* clean (0001) surface of ruthenium, MoCl5 adsorbed on a full inhibitor layer of 3-hexyne (bound by hexyne → C6H9* + ½ H2; 3.2 per nm²), 1.57 nm² of surface per supercell: r2SCAN+rVV10 (remark: the adsorbed precursor is ionized, so this holds only at about one per cell) smallest separation between an Mo atom of the molecule and an H atom of an inhibitor 2.97 Å, vertical position of the precursor's Mo atom relative to the topmost non-hydrogen atom of the unperturbed layer, positive above 2.4 Å, net Bader charge on the adsorbed molecule -0.75 e